Simulation summary

GGA-PBEsol run on PdTiGe (space group P-6m2, No. 187) (remark: without LO-TO splitting) finished: highest-frequency Γ mode without LO–TO splitting = 257 cm^-1
r²SCAN+D4 run on orthorhombic Ba2SiO4, boron atom occupying a silicon lattice site, 1 in 4 finished: computed largest spacing between adjacent energy levels near the Fermi level = 4.348 eV, computed energy of the lowest unoccupied state relative to the highest occupied state = 0.480 eV
HSE run on AlTi2C(11-20) surface (space group R3m, No. 160), 4.5 Å film finished: computed electronic band gap = 0.00 eV [experimental value: bulk AlTi2C (MAX phase, P63/mmc): band gap = 0 eV (a metal, no gap)]
r²SCAN+SOC run on SnCdAsSb(11-20) surface (space group R3m, No. 160), 6.7 Å film (remark: doubtful: it includes the strain energy of another functional's geometry) finished: surface energy = 0.51 J/m^2
r²SCAN run on CaPtGe (space group P21/c), Al substituting for Ge, 12.5% Al (remark: doubtful: the average over energy may be far from the value at the Fermi level itself, and can even change the other way) finished: electronic DOS in a window of about ±0.4 eV centered on the Fermi energy = 0.263 states/eV per atom
HSE run on Au2ScMg(11-20) surface (space group P6_3/mmc, No. 194), 11.3 Å film (remark: doubtful: it includes the strain energy of another functional's geometry) finished: surface energy = 1.22 J/m^2
HSE run on Hf3Ti3CoSb2 (space group P-62m) finished: computed electronic band gap = 0.00 eV
GGA-PBEsol run on SrB2S4 (space group Cc), N substituting for S (site 2 of 4), 1 in 24 finished: total magnetic moment per cell = 1 μB
r²SCAN run on Sn2Ni3Zr2(11-20) surface (space group R3m, No. 160), 4.3 Å film finished: surface energy = 1.65 J/m^2
HSE run on PtIrCaSi2 (space group P4/nmm, No. 129), neutral vacancy on the calcium sublattice, 30-atom cell, from the pure elements (remark: doubtful: it includes the strain energy of another functional's geometry) finished: defect formation energy = 3.69 eV
GW (G0W0 from r²SCAN) run on TiZr3S8 (space group R-3m, No. 166), atomically thin sheet, 1 layer finished: computed electronic band gap = 2.21 eV
r²SCAN run on SnInCa4Ge4 (space group P4/m, No. 83) finished: average volume per atom = 24.2 Å³ per atom